Computed values

| Formula | Symmetry | Case | Functional | Bond length N-N (at the defect) [Å] |
|---|---|---|---|---|
| anatase TiO2 | I41/amd | N on O's site next to N on O's site, charge +2, Ci but nearly C2h symmetry | PBEsol at r2SCAN's lattice | 1.234 |